magnesium manganese fluoride (MgMnF4) (P4/mmm) by PBE -> volumetric mass density 3.835 g/cm³, average nearest-neighbor distance 2.201 Å, cell length a 3.616 Å, c-axis length 5.142 Å, average nearest-neighbor distance at the 8-coordinate Mg site 2.192 Å
Cr3CN2 (Immm) by PET-OMat-S (machine-learned potential) -> min. optical phonon freq. at Γ (imag. as negative) 41.47 1/cm
intermetallic Cu3Zn2 (R-3m), biaxially strained by +3% in the (0001) plane by PBE -> elastic strain energy 10.87 meV per atom, average in-plane stress (σxx + σyy)/2 (tensile > 0) 4.350 GPa
lithium titanium oxide (Li2TiO3) (C2/c), biaxially strained by -0.8% in the (001) plane by optB88-vdW (remark: doubtful) -> hole effective mass (harmonic mean over directions) 1.288 m_e
SrY2Ta2O9 (I4/mmm), at 4 GPa by vdW-DF-cx -> electron effective mass 0.41 m_e
MgZnGeO4 (Imma), -1% uniaxial strain along [100] by rigid-ion Morse (force field) -> elastic strain energy 0.901 meV per atom, axial stress under uniaxial loading (tensile positive) -2.802 GPa
barium strontium zirconium oxide (BaSrZr2O6) (P4/mmm) by PBEsol -> volume 14.4 Å³ per atom
K2TaNbO6 (P4mm), -1.6% biaxial strain in the (001) plane by PBE -> cell length a 3.947 Å, c-axis length 8.461 Å, volumetric mass density 5.644 g/cm³, average nearest-neighbor distance 2.093 Å, minimum first-shell coordination distance d_min of O 1.848 Å, longest center-to-vertex distance in the O coordination polyhedron 1.986 Å